Formula; Method; Remark; Energy of reaction with all species adsorbed separately [eV]
the reaction Al(CH3)2* + ZrCl4* → Al(CH3)2Cl* + ZrCl3* on Al-terminated D023-ZrAl3(110); r²SCAN+rVV10//rev-vdW-DF2; this method puts whole depositions too far uphill; 0.51